Calculated properties

crystal  space group  case  method  remark  result
beta-Si3N4  P6_3/m  Pd(Si) defect, charge +1, spin 1/2, about Cs symmetry, nucleus: N with 2 Si at 1.75 Å and 1 Pd at 1.83 Å, 1.83 Å from the atom with the most spin  r2SCAN on HSE06 geometries  -  e²Qq/h (¹⁴N) -1.52 MHz; local spin population from Voronoi analysis 0.047 electrons
the reaction Mo(NH3)(PF3)3* → Mo(NH3)(PF3)2* + PF3* on Mo/N-terminated β-Mo2N(001)  -  -  rev-vdW-DF2  this method puts whole depositions too far uphill  reaction energy E_rxn, non-interacting separate adsorbates -0.36 eV
amorphous In-Ga-Zn oxide (In:Ga:Zn = 1:1:2)  -  O atom (of those within 4 Å) whose 1s level changes most at an O vacancy (charge +2)  LAK on r2SCAN geometries  such values missed their lab check; a learned potential made the glass; some sites aren't minima in HSE06; most sites include a lasting rearrangement of the glass  mean absolute ¹⁷O NQCC (C_Q) of 35 oxygen sites 3.17 MHz; minimum absolute nuclear quadrupole coupling constant C_Q of oxygen-17 among 35 sites 1.43 MHz; 35-site maximum of the magnitude of C_Q = eQV_zz/h for O-17 6.03 MHz; ¹⁷O C_Q magnitude std. dev. (1σ, 35 sites) 1.17 MHz; mean abs(C_Q) of ¹⁷O bonded to 1 Ga and 2 Zn (3 sites) 4.19 MHz; mean abs(C_Q) of ¹⁷O bonded to 1 Ga and 3 Zn (5 sites) 2.48 MHz
Si3H8(ads) → SiH3SiHSiH3(ads) + H(ads) on NiSi(010) (Ni/Si termination, b < a < c)  -  -  harmonic transition-state theory on rev-vdW-DF2  this method missed its lab check on barriers; the surface itself rearranges; an adsorbate has partly split; further bonds break past the saddle  log10 of the reverse rate constant in s⁻¹ at 300 °C, per site at unit coverages 4.2
gold interstitial in hydrogenated silicon nitride glass (SiN:H), 20 at.% hydrogen  -  charge +2, Fermi level at mid-gap, mean over cells' lowest sites  PBEsol on r2SCAN geometries  not checked against measurements; the glass is a bond-switching model; an electronic state is unsure; charge or spin leaves the guest in some cells; the guest binds to a flaw of the glass in some cells  solution energy relative to bulk Au 3.72 eV; insertion energy relative to an isolated Au atom -0.02 eV
stibnite Sb2S3  Pnma  Mn(Sb) defect, on the 4c site with 5 S neighbours at a mean 2.70 Å  HSE  this charge state isn't settled  nearest-neighbour Mn–S distance, charge state 0 2.40 Å; distance of the Mn atom from the lattice site, charge 0 0.45 Å; nearest-neighbour Mn–S distance, charge state -1 2.45 Å; distance of the Mn atom from the lattice site, charge -1 0.35 Å; nearest-neighbour Mn–S distance, charge state -3 2.44 Å; distance of the Mn atom from the lattice site, charge -3 0.07 Å
amorphous In-Zn-O with In:Zn = 1:5  -  Zn atom (bonded to 4 O; to 3 O without the defect; 2.53 Å from the defect) at interstitial H (charge -1; as a hydroxyl; nearest metals Zn at 2.3 Å, Zn at 2.5 Å, Zn at 2.5 Å, Zn at 2.5 Å and In at 2.8 Å)  HSE06 on r2SCAN geometries  such values missed their lab check; a learned potential made the glass; it may ionize in a larger cell; metals trap two of the electrons, and in HSE06 such forms are almost never as stable as charge +1; includes a lasting rearrangement of the glass; the sign means little, as η is near 1  nuclear quadrupole coupling constant C_Q of ⁶⁷Zn -25.4 MHz
a P vacancy near the interface of pseudomorphic In0.5Ga0.5As on InP(001)  -  5.2 Å into the InP from interface 1, at a site bonded to 4 In  HSE  one site in one model; one charge is only metastable; this method missed its lab check  vertical charge transition level above the In0.5Ga0.5As VBM (charge +2 → +1) 0.23 eV; Franck-Condon relaxation energy in charge state +1 after the vertical transition from +2 0.67 eV; total mass-weighted displacement, +2/+1 11.8 amu^½ Å
V2AlC  P6_3/mmc  bound B–vacancy pair, with the vacancy on the Al site,, B next to 6 V and 6 Al, including the vacancy's formation, B taken from α-rhombohedral B, removed Al referred to the pure element  r2SCAN+rVV10 on rescaled r2SCAN geometries  not checked against measurements  solution energy without ZPE correction 2.20 eV
RuTi  Pm-3m  Na(Ru) defect, rich limits set by the pure elements or spontaneous vacancies, ignoring other compounds  r²SCAN  not checked against measurements  defect formation energy of dissolved Na, Ru-rich chemical potentials, bulk Na reference 4.28 eV; defect formation energy of dissolved Na, Ti-rich chemical potentials, bulk Na reference 2.58 eV
InGaZnO4  P2/m  (F(i) + F(O)) complex, with its cations ordered, on the O site with 2 Ga + 2 Zn neighbours at a mean 1.99 Å, net spin 2 μB at charge +2 and 1 μB at charge +1, in a metastable form at charge +1  HISS  from an extrapolated curve; such barriers missed their lab check, and real ones can be far lower  classical electron capture barrier at charge +2 from the configuration coordinate diagram 0.77 eV; non-radiative electron-capture barrier by Marcus theory, starting from charge state +2 0.76 eV; hole capture barrier from Marcus theory (initial charge state +1) 0.10 eV
gaseous Ni(OAc)2  -  name: bis(acetato)nickel  binary-encounter-Bethe (BEB) theory on G0W0 levels//ωB97X-D3(BJ)  not checked against measurements; a ground state's spin is unsure  ionization rate constant Kiz for Maxwellian electrons at Te = 2 eV 2.1e-16 m³/s; ionization rate constant Kiz for Maxwellian electrons at Te = 3 eV 2.1e-15 m³/s; ionization rate constant Kiz for Maxwellian electrons at Te = 5 eV 1.6e-14 m³/s; ionization rate constant Kiz for Maxwellian electrons at Te = 10 eV 1e-13 m³/s
extra Si atom at an interstitial site near the SiO2/Si3N4 interface  -  2.4 Å into the amorphous Si3N4 from interface 1, bonded to 2 N + 1 O + 1 Si at charge +2, bonded to 2 N + 1 Si at charge -2  TASK  one site in one model; a metastable level in HSE06; includes a wider rearrangement of the stack; the defect moves or rebonds away from this site; its depth differs with its charge; the same calculation in HSE06 missed its lab check  E(0/-1) − EV, with EV of amorphous Si3N4 3.01 eV; E(-1/-2) − EV, with EV of amorphous Si3N4 3.12 eV
clean (110)-oriented InP surface  -  reaction H2O(g) → OH* + H* (dissociative adsorption; OH goes to the In atom and H to the P atom) at two top atoms that face each other across a trough (bare In and bare P), 1.47 nm² cell  HSE06-D3(BJ)//r2SCAN+rVV10  r2SCAN+rVV10 missed its lab check on barriers  activation energy Ea measured from the adsorbed state 0.98 eV; transition state energy ETS referenced to the non-interacting reactants 0.05 eV; Ea (reverse) 0.20 eV
bare Ta(110)  -  C atom (in C14H17Ru; bonded to H, 2 C and Ru; one of 4 alike) of reacted Ru(EtCp)2 (split into C14H17Ru (on Ta) and H (on Ta)), coverage 0.81 per nm²  RPBE ΔSCF on r2SCAN+rVV10 geometries  not checked against measurements; other products may be lower; a charge-transfer final state, so the main line may lie higher  core-level C 1s binding-energy shift (relative to C bonded to H, 2 C and Ru in gaseous Ru(EtCp)2, a mean over 8 such atoms, after adding the adsorbate-free surface's work function) -0.55 eV
Si0.5Ge0.5(100)-(2×1), with one Cl on each dimer atom  -  one impact of a neutral 15 eV Ar atom, incident along the normal, aimed at a point 0.1 Å from the middle of the widest gap between the top atoms, on a line that passes 1.85 Å from Ge 1.2 Å below the top and 0.23 Å from Ge 2.5 Å below the top, slab at 0 K, depths below the host's highest atom, negative above it  r2SCAN molecular dynamics  one trajectory, not a mean  slab kinetic energy at 48.1 fs 0.33 eV; slab kinetic energy at 56.2 fs 0.38 eV; slab kinetic energy at 71.6 fs 2.19 eV; slab kinetic energy at 101.1 fs 5.69 eV; slab kinetic energy at 155.1 fs 2.34 eV; slab kinetic energy at 191.1 fs 1.58 eV
reaction Ni(CH3CH(CH2)CH3)Cl* → NiCl* + CH3CH(CH2)CH3* on Al-terminated NiAl(100)  -  -  r2SCAN+rVV10//rev-vdW-DF2  this method puts whole depositions too far uphill  reaction energy E_rxn, non-interacting separate adsorbates -0.11 eV
reaction Ti(CH3NCH2)(N(CH3)2)2(Cp)* → Ti(N(CH3)2)2(Cp)* + CH3NCH2* on Si/Ti-terminated C54-TiSi2(131) (axes a < b < c)  -  -  rev-vdW-DF2  this method puts whole depositions too far uphill; a bond is so stretched that an adsorbate may be little more than its pieces  reaction energy E_rxn, non-interacting separate adsorbates -1.74 eV
Sb_Ti in TiSi(210) (Si/Ti-terminated, site depth 3.1 Å)  -  axes b < c < a  rev-vdW-DF2  -  Δz of Sb from the topmost clean-surface atoms (positive outward) -2.46 Å; off-site relaxation distance of antimony 0.70 Å; minimum Sb–Si interatomic distance 2.68 Å; minimum Sb–Ti interatomic distance 2.71 Å; net Bader charge of Sb -0.24 e; maximal displacement magnitude among host atoms 0.84 Å
HCOOH* decomposition to HCOO* and H* on the (111) face of rhodium carrying 1.9 acetylacetonate groups per square nanometer  -  1.57 nm² cell, acac: acetylacetonate  harmonic transition-state theory on RPBE//rev-vdW-DF2  -  log10 of the rate constant of the forward reaction in s⁻¹ at 200 °C 10.5; log10 of the rate constant of the forward reaction in s⁻¹ at 300 °C 11.0; log10 of the rate constant of the forward reaction in s⁻¹ at 400 °C 11.3; log10 of the reverse rate constant in s⁻¹ at 300 °C, per site at unit coverages 8.8
RuSi  Pm-3m  vacancy-mediated vanadium diffusion, on Ru's site, paired with a vacancy of Ru, rich limits set by the pure elements or spontaneous vacancies, ignoring other compounds  r²SCAN  this method missed its lab check; an upper bound; diffusion in real samples may be far faster  activation energy for diffusion including vacancy formation in the ruthenium-rich limit 4.48 eV; activation energy for diffusion including vacancy formation in the silicon-rich limit 4.21 eV
N replacing O near the interface of an amorphous Al2O3 layer on amorphous InGa3Zn2O8  -  5.2 Å into the amorphous Al2O3 from interface 1, at a site bonded to 4 Al  HISS  one site in one model; not converged with the cell's size; the same calculation in HSE06 missed its lab check  effective correlation energy U (negative for negative-U behavior), charge state 0 0.58 eV
the gas-phase oxidative addition Ir(hfac)(CO) + N2H4 → Ir(hfac)(NH2)2(CO)  -  hfac: hexafluoroacetylacetonate  ωB97X-D3(BJ)  -  product N-N distance (bond broken in the reaction) 3.45 Å; Mayer bond index of the former N–N bond in the product 0.08; Ir-N bond distance in the product (shorter new bond) 1.90 Å; Ir-N Mayer bond order of the shorter new bond in the product 1.23; r(Ir–N) of the longer newly formed bond in the product 2.01 Å; Ir-N Mayer bond order of the longer new bond in the product 0.94
one Nb atom on a free-standing GaSe monolayer missing one Se atom from its upper face  -  -  HSE06+rVV10 on r2SCAN+rVV10 geometries  not checked against measurements; a trap on the path costs more to leave; from below, a trap on the path costs more to leave; assumes that the spin changes freely; leaving the opening costs more  out-of-plane diffusion barrier across the sheet from the top side, from the landing site 2.19 eV
beta-Ga2O3  C2/m  (H(i) + Be(Ga)) complex, charge +1, spin 1/2, on the Ga site with 4 O at a mean 1.84 Å, about C1 symmetry, nucleus: Ga with 6 O at 1.91 to 2.11 Å, 2.11 Å from the atom with the most spin  PBEsol on HSE06 geometries  -  ⁶⁹Ga nuclear quadrupole coupling eQV_zz/h 12.1 MHz; local spin population from Voronoi analysis -0.005 electrons
P-4m2 Si3Ge with 7.5×10²⁰ V atoms/cm³ occupying 2.08% of the Si positions  -  ordered alloy, periodic array of neutral dopants, site beside 2 Si and 2 Ge, at the undoped r2SCAN lattice, site symmetry mm2, no spin-orbit coupling  HSE06 on r2SCAN geometries  not checked against measurements  calculated forbidden energy gap of the dopant-free host 0.908 eV
SiO2 on Si0.75Ge0.25(110) strained to Si  -  Si atom (bonded to 1 H at 1.60 Å, 1 O at 1.63 Å and 2 Si at 2.33 to 2.34 Å; bonded to the added H; 0.4 Å into the Si0.75Ge0.25 from the interface) at interstitial H (charge +1; 1.4 Å into the Si0.75Ge0.25 from the interface) in a stack  HSE06 ΔSCF  atoms' shifts narrowly missed their lab check; one small model of the interface; the frozen core made Si's shifts 12% too large in test molecules  Si 2p chemical shift relative to the same atom in the absence of the defect 0.96 eV
magnesium and tantalum co-doped HfO2, monoclinic P21/c polymorph, 3.12% and 6.25% of cation sites respectively  -  stress-free, one quasi-random Hf29Ta2MgO64 cell  r²SCAN  not checked against measurements  shortest pseudocubic lattice parameter 5.101 Å; second-longest pseudocubic lattice parameter 5.168 Å; longest pseudocubic lattice parameter 5.288 Å
AlF3  -  Al PKA, α-AlF3 structure, bonded to 6 F, 176-atom cell at 0 K, kicked along [-0.73 1 -0.27 0.68], 43° from pointing at a bonded neighbour, on a line that passes 0.8 Å from the F atom 3.6 Å ahead  r2SCAN molecular dynamics  -  peak kinetic energy of the most energetic secondary recoil for a primary recoil of 29.7 eV 3.1 eV
an O vacancy with added 2 H near the interface of amorphous ZrO2 on amorphous Al2O3  -  0.1 Å into the amorphous Al2O3 from interface 1  HSE  one site in one model; the glass itself may hold the carrier; this method missed its lab check  E(0/-1) − EV, with EV of amorphous ZrO2 4.59 eV
bilayer of H-MoSeTe (Se-Mo-Te from the bottom) with its upper layer shifted 1/6 of the cell's long diagonal from AbA AbA stacking  -  sites lettered from the bottom, anions in capitals, AbA BcB is at 1/3  r2SCAN+rVV10  not checked against measurements  energy relative to AbA BcB stacking 52.16 meV per unit cell; vdW gap d_vdW (atomic plane to atomic plane) 3.762 Å; electrostatic potential of the top vacuum region relative to the bottom one 1432.6 mV
reaction of SiH3N(CH3)2 with Si2Cl6 to form CH3N(CH3)SiH2SiCl3 and SiHCl3 in the gas phase  -  -  ωB97X-D3(BJ)  -  ΔrS(298 K, 1 bar) 6.6 J/(mol K); ZPE correction to ΔH_rxn 2.4 kJ mol⁻¹